According to PBEsol, Au₂SiSe₃ (space group Cmc2₁) has a formation energy of -0.14 eV/atom. According to PET-OMat-S (machine-learned potential), Nb₄W₅Co (space group P4/mmm) has a formation energy of 0.08 eV/atom. According to r2SCAN, Pt4Ni3Ga (space group I4/mmm) (remark: doubtful: it includes the strain energy of another functional's geometry) has a formation energy of -0.30 eV/atom. At the PBEsol level, BaSr2S3 (space group C2/m) shows a formation energy of -2.17 eV/atom. According to PBEsol, Au₄CuIn₄ (space group I4̄2m) has a formation energy of -0.11 eV/atom. At the LDA level, LaAuZnSb₂ (space group P3m1) (remark: doubtful: it includes the strain energy of another functional's geometry) shows a formation energy of -0.55 eV/atom. At the PBEsol level, W₃Ag₂Ni (space group P4/mmm) shows a formation energy of 0.45 eV/atom. According to MACE-MPA-0 (machine-learned potential), Ba₂HfTaO₆ (space group P4/mmm) has a formation energy of -3.25 eV/atom. At the r2SCAN level, HoIn₂O₄Cl (space group P4/mmm) (remark: doubtful: the cell isn't fully relaxed) shows a formation energy of -2.13 eV/atom. At the LDA level, AgNa₄Cl₅ (space group Immm) shows a formation energy of -1.68 eV/atom. At the r2SCAN level, RuVCoGa (space group F4̄3m) shows a formation energy of -0.38 eV/atom. According to GAM, ordered HgS₀.₂₅Te₀.₇₅ (space group P3m1) has a formation energy of 0.01 eV/atom. According to HSE06, ordered Hf₀.₅Zr₁.₅SiC₃ (space group P3m1) (remark: doubtful: it includes the strain energy of another functional's geometry) has a formation energy of -0.13 eV/atom. According to vdW-DF-cx, HfAu5 (space group Cmmm) (remark: doubtful: it includes the strain energy of another functional's geometry) has a formation energy of -0.28 eV/atom. At the HSE06 level, Zr8Fe3Pt (space group C222) (remark: doubtful: it includes the strain energy of another functional's geometry) shows a formation energy of 0.01 eV/atom. At the N12 level, ordered Ga₀.₆₂₅Al₀.₃₇₅Se₀.₈₇₅S₀.₁₂₅ (space group P3m1) (remark: doubtful: it includes the strain energy of another functional's geometry) shows a formation energy of -0.56 eV/atom.